DFT results

## Pd₄Cu₄Au (space group #139)
DFT (r2SCAN) results
reflectivity at 450 nm: 55 %
reflectivity at 550 nm: 62 %
reflectivity at 633 nm: 67 %
reflectivity at 650 nm: 67 %

## Ti₂Ta₂Rh (space group #139)
DFT (r2SCAN) results
reflectivity at 450 nm: 49 %
reflectivity at 550 nm: 59 %
reflectivity at 633 nm: 61 %
reflectivity at 650 nm: 62 %

## In₂Bi (space group #71)
r2SCAN+rVV10 results
reflectivity at 450 nm: 76 %
reflectivity at 550 nm: 78 %
reflectivity at 633 nm: 81 %
reflectivity at 650 nm: 82 %

## Sr2Pt8Ge (space group Amm2)
DFT (r2SCAN) results
reflectivity at 450 nm: 56 %
reflectivity at 550 nm: 60 %
reflectivity at 633 nm: 62 %
reflectivity at 650 nm: 62 %

## Pd6Cu2Zn (space group Fmmm)
DFT (r2SCAN) results
reflectivity at 450 nm: 55 %
reflectivity at 550 nm: 62 %
reflectivity at 633 nm: 66 %
reflectivity at 650 nm: 66 %

## IrAl₆Ge₂ (space group #189)
DFT (r2SCAN) results
reflectivity at 450 nm: 65 %
reflectivity at 550 nm: 62 %
reflectivity at 633 nm: 60 %
reflectivity at 650 nm: 59 %

## La₈SnSb₃Te₄ (space group #166)
r2SCAN+rVV10 results
reflectivity at 450 nm: 32 %
reflectivity at 550 nm: 34 %
reflectivity at 633 nm: 30 %
reflectivity at 650 nm: 30 %

## Lu₃GaSe₂ (space group #71)
DFT (r2SCAN) results
reflectivity at 450 nm: 34 %
reflectivity at 550 nm: 36 %
reflectivity at 633 nm: 39 %
reflectivity at 650 nm: 40 %

## SrAuAl₄ (space group #63)
DFT (r2SCAN) results
reflectivity at 450 nm: 63 %
reflectivity at 550 nm: 61 %
reflectivity at 633 nm: 61 %
reflectivity at 650 nm: 61 %

## Sr₂IrGe (space group #38)
DFT (r2SCAN) results
reflectivity at 450 nm: 50 %
reflectivity at 550 nm: 47 %
reflectivity at 633 nm: 53 %
reflectivity at 650 nm: 52 %

## Zr₆Pd₇Al₁₆ (space group #225)
DFT (r2SCAN) results
reflectivity at 450 nm: 52 %
reflectivity at 550 nm: 54 %
reflectivity at 633 nm: 54 %
reflectivity at 650 nm: 54 %

## Cr₂RhIr (space group #65)
DFT (r2SCAN) results
reflectivity at 450 nm: 57 %
reflectivity at 550 nm: 59 %
reflectivity at 633 nm: 62 %
reflectivity at 650 nm: 64 %